Q: What does r2SCAN meta-GGA give for an O atom (bonded to 2 Ga and 1 Zn; to 1 In, 2 Ga and 1 Zn without the defect; 3.38 Å from the defect) at interstitial H (charge -1; as H on metal; nearest metals In at 2.0 Å, In at 2.0 Å, Zn at 2.4 Å, Zn at 2.9 Å and In at 3.1 Å) in low-density a-InGaZnO4 (ρ = 5.53 g/cm³) (remark: such values missed their lab check; a learned potential made the glass; usually not the lowest form at this charge)?
A: The C_Q (e²qQ/h) of ¹⁷O is 4.10 MHz and the quadrupolar asymmetry is 0.46.